Simulation summary

| crystal | space group | functional | average volume per atom [Å3/atom] |
|---|---|---|---|
| Ga3Y | I4/mmm | MACE-MPA-0 (machine-learned potential) | 19.8 |
| PdCoSi4 | P4/mmm | PET-OMat-S (machine-learned potential) | 14.3 |